## IrCl3 on Ir(111) with 7.8 preadsorbed Si atoms per nm², supercell area of 1.03 nm²
RPBE//rev-vdW-DF2 results
remark: the same calculation in rev-vdW-DF2 missed its lab check on clean surfaces; the surface itself rearranges; a pose with a barely broken bond is lower; an adsorbed state may be short-lived; it may split as it lands
adsorption energy (negative if bound): -3.83 eV